With r2SCAN+rVV10, we obtain for the etch step (*O)2SiF2 + HF(g) + H2O(g) → (*O)SiF3 + *OH + H2O(g) (HF breaking the Si-O back bond, with H2O as the proton's relay) on α-quartz SiO₂(0001) with 9.7 × 10¹⁴ F atoms/cm² (simulation box with 1.44 nm² in-plane area) a ZPVE correction to ΔE_coads of the two molecules in the pre-reaction state of 0.17 eV.

With r2SCAN+rVV10, we obtain for the etch step *Al + *NH + HF(g) + NH3(g) → *Al-F + *NH-H + NH3(g) (HF splitting its H-F bond over Al and NH, with NH3 as the proton's relay) on NH₂- and H-covered (10-10) face of AlN (one NH₂ on each topmost aluminum, one H on each topmost nitrogen) (simulation box with 0.93 nm² in-plane area) a ZPVE correction to ΔE_coads of the two molecules in the pre-reaction state of 0.15 eV.

With r2SCAN+rVV10, we obtain for the etch step *ZrF2 + *O + HF(g) + HF(g) → *ZrF2-F + *O-H + HF(g) (HF splitting its H-F bond over ZrF2 and O, with a second HF as the proton's relay) on fluorinated monoclinic ZrO2(001), with 7.5 bridging F per nm² (1.07 nm² cell) a ZPVE correction to ΔE_coads of the two molecules in the pre-reaction state of 0.16 eV and a zero-point vibrational energy (ZPVE) correction to the reaction energy, with reactants and products at infinite separation of 0.10 eV.

Calculations on the etch step *Hf + *OH + HF(g) + NH3(g) → *Hf-F + H2O(g) + NH3(g) (HF turning OH into H2O, with NH3 as the proton's relay) on hydroxylated monoclinic HfO2(001), with 7.6 bridging OH per nm² (1.06 nm² cell) with r2SCAN+rVV10 yield a zero-point-energy correction to the reactant co-adsorption energy before reaction of 0.16 eV and a ZPE(separated products) − ZPE(separated reactants) of 0.00 eV.